Calculated properties

IrH(PF3)3 adsorbed on IrAl(110) exposing both Al and Ir atoms | rev-vdW-DF2 | net Bader charge on the adsorbate: -1.02 e | work function change on adsorption (one adsorbate per 1.79 nm²): 0.23 eV | highest harmonic wavenumber of the adsorbate: 1449 cm-1